First-principles data

IrBiSe (P213, No. 198), (001) surface, 9.4 Å film by r²SCAN+D3(BJ)-ATM (remark: doubtful: the gap is so narrow that the bands may be crossed or inverted) -> computed VBM–CBM gap 0.13 eV